First-principles data

PBE0-D3(BJ)//ωB97X-D3(BJ) predicts that the ligand-exchange pathway from WCl₅ + SiH₂I₂ to WCl₄I + SiH₂ClI in the gas phase (remark: not checked against measurements; strong spin-orbit coupling is left out) has a reaction enthalpy at 298 K of -16.2 kJ/mol.
PBE0-D3(BJ) predicts that the gas-phase reaction SiCl2(CH3)2 → SiCl(CH2)(CH3) + HCl (remark: not checked against measurements) has a reaction enthalpy at 298 K of 335.3 kJ/mol and a reaction entropy at 298 K and 1 bar of 153 J/(mol K).
r2SCAN-D4//ωB97X-D3(BJ) predicts that InF₃ + HCOOH → In(HCOO)F₂ + HF (gas-phase protonolysis) has a reaction enthalpy at 298 K of -63.3 kJ/mol.
PW6B95-D3(BJ)//ωB97X-D3(BJ) predicts that the gas-phase insertion Co(tmeda)Cl2 + SiH2 → Co(SiH2Cl)(tmeda)Cl (tmeda: tetramethylethylenediamine) (remark: the same calculation in ωB97M-V missed its lab check on transition metals' reaction enthalpies) has a reaction enthalpy at 298 K of -194.3 kJ/mol.